Computed values

crystal	space group	case	theory	remark	result
SrZrO3 (perovskite, 8 f.u.) with In-for-Zr substitution (×2) and O vacancy (×1)	-	unstressed, most stable arrangement identified, Pm space group, pseudo-cubic notation with a ≤ b ≤ c	LDA	not checked against measurements; includes local shifts around the defects	site-averaged Zr polar displacement δa 0.000 angstrom; b component of the average Zr polar displacement 0.023 angstrom; mean Zr polar displacement along the c axis 0.024 angstrom; formal-charge ionic polarization 3.0 μC/cm²
N_O near the a-SiO2/a-InGaZnO4 interface	-	layer: amorphous InGaZnO4, distance from interface 1: 3.0 Å, bonded atoms: 1 Ga + 1 In + 2 Zn	HISS	one site in one model; includes a wider rearrangement of the stack; not converged with the cell's size; an unsure charge correction; its depth differs with its charge; the same calculation in HSE06 missed its lab check	disproportionation energy U_eff for 2 D^q → D^(q+1) + D^(q−1), q = +4 -0.32 eV; disproportionation energy U_eff for 2 D^q → D^(q+1) + D^(q−1), q = +3 -0.24 eV; disproportionation energy U_eff for 2 D^q → D^(q+1) + D^(q−1), q = +2 -1.42 eV
reaction Ir(EtCp)(chd)* → Ir(EtCp)* + chd* on Ir(211) precovered with 7.7 CO per nm²	-	1.82 nm² cell, chd: 1,3-cyclohexadiene	harmonic transition-state theory on optB88-vdW//rev-vdW-DF2	the same calculation in rev-vdW-DF2 missed its lab check on clean surfaces' barriers; the barrier may be far too high, as the path may not begin at the reactant's lowest pose; the saddle has no imaginary mode on a rigid slab; may be too fast, as any rise to the separated fragments isn't counted	log10 of the reactive sticking coefficient at 300 °C, neglecting site blocking by the layer -0.1
Si	-	Sb_Si–Se_Si complex, charge 0, spin 1/2, about C3v symmetry, nucleus: Si with 4 Si at 2.34 to 2.36 Å, 5.79 Å from the atom with the most spin, mean of 3 alike	r2SCAN on HSE06 geometries	probably depends on the cell's size; the isotropic part lacks core polarization	A_iso(²⁹Si) -19.6 MHz; axial component b of the ²⁹Si hyperfine tensor (A∥ = a + 2b) -0.49 MHz
β-Si3N4	P63/m, No. 176	Ti_Si–H_i complex, global-minimum configuration found for each charge state	DD-r2SCAN	not checked against measurements	relaxation volume ΔV_rel of the 0 charge state 10.4 Å³
antipolar Pbca polymorph of HfO2 containing 3.12% aluminum in its cation sublattice and 1.56% hydrogen in its anion sublattice	-	fully relaxed Hf31AlO63H supercell, one special quasi-random structure	r2SCAN+rVV10	not checked against measurements	min(apc, bpc, cpc) 4.981 angstrom; intermediate-length cell edge in the pseudocubic setting 5.031 angstrom; longest cell edge in the pseudocubic setting 5.204 angstrom
As1 Ga1	-	Ga_As–H_i complex, charge -1, atom: As with 4 Ga at 2.42 to 2.45 Å, 3.9 Å from the defect	PBEsol ΔSCF on r2SCAN geometries	such values missed their lab check; one k-point can split like atoms by about 0.3 eV	As 3d core-level binding energy shift from the defect-free crystal -0.34 eV
Ti interstitial defect in hydrogenated amorphous silicon nitride with excess Si (SiN:H, 13 at.% H)	-	charge +1, Fermi level at the gap centre, ⟨lowest-energy site⟩ averaged over the simulation cells	HSE06 on r2SCAN geometries	not checked against measurements; the glass is a bond-switching model	solution energy relative to a free Ti atom -3.80 eV
hydroxylated rutile-phase SnO2(110) bearing 4.7 terminal and 4.7 bridging OH groups per nm²	-	reaction O-H* + InCp → O-In* + CpH (first ligand exchange), surface cell area 1.29 nm²	transition-state theory on RPBE//r2SCAN+rVV10	r2SCAN+rVV10 missed its lab check on barriers; a higher saddle may lie on the way; sensitive to the slab's thickness; the path was followed in a higher electronic state	log₁₀ of the first-order rate constant for reaction from the adsorbed state, in s⁻¹, at 100 °C 1.6; log₁₀ of the first-order rate constant for reaction from the adsorbed state, in s⁻¹, at 200 °C 4.2; log₁₀ of the first-order rate constant for reaction from the adsorbed state, in s⁻¹, at 300 °C 6.0; log₁₀ of the first-order rate constant for reaction from the adsorbed state, in s⁻¹, at 400 °C 7.3
alpha-cristobalite SiO2 (101) surface carrying 4.9 × 10¹⁴ single silanols/cm²	-	band of the antisymmetric Si-O stretch of O bonded to two Si (one mode per cell) at the reacting site before the step O-SiMe3* + ZrCl4 → O-ZrCl3* + SiMe3Cl (earlier: SiMe3(NMe2) binds at O-H and loses NMe2 as HNMe2), 1.6 nm² supercell	r2SCAN+rVV10	-	average length of the stretching bonds 1.626 angstrom; Cartesian interatomic force constant along the bond 25.6 eV/Å²
N vacancy in the interfacial region of pseudomorphic Al0.25Ga0.75N on GaN(0001)	-	0.9 Å into the GaN from interface 2, the N face, (000-1), of GaN against Al0.25Ga0.75N, total charge +1, reaction: the N vacancy + H2 → 2 H on its cations	r2SCAN + harmonic transition-state theory	one path at one site in one model; the H2 is bound to the site; only H's modes are counted; no tunnelling; not checked against measurements	ratio of reverse rate constants for H and D, kr(H)/kr(D), at 125 °C 1.8; ratio of reverse rate constants for H and D, kr(H)/kr(D), at 400 °C 1.5
initially bare Rh(111), after adsorbing 8.0 S per nm²	-	removal of one surface atom as Rh(g), 0.75 nm² cell	r2SCAN+rVV10	not checked against measurements; an upper bound; r2SCAN+rVV10's magnetism here may be an artefact	energy of removal at the most favourable site found, using surface ligands where any are needed 6.81 eV